* the reaction N2H4* → NH2NH* + H* on Mo(321) precovered with 3.0 (CH3)3CN per nm², 1.67 nm² cell: RPBE//rev-vdW-DF2 (remark: the layer has a lower arrangement that the search missed; the search may have missed a lower arrangement of the layer; any barrier to entering the layer is left out) energy of the transition state relative to the gas-phase reactant 0.16 eV